La2Pt8B8H in #2 (spin-unpolarized) was studied in DFT-r2SCAN, where its ρ equals 12.66 g/cc, its energy of cohesion equals 6.01 eV/atom and its electronic DOS g(E_F) equals 0.286 per eV per atom.